DFT results

Formula; Symmetry; Theory; Momentum relaxation time of electrons [fs]; Electron mobility from full matrix elements, along the best axis [cm²/(V s)]; Size of the Seebeck coefficient with 10¹⁸ electrons per cm³, by that model [μV/K]; Electrons' density-of-states mass on HSE06's bands [mₑ]; Electron mobility in the basal plane, where the crystal is tetragonal, trigonal or hexagonal [cm²/(V s)]; Weighted electron mobility, the mobility times the density-of-states mass to the power 3/2 [cm²/(V s)]
Al2As4SnZn; No. 121; PBEsol, with HSE06's band energies; 180; 1900; 320; 0.30; 1900; 270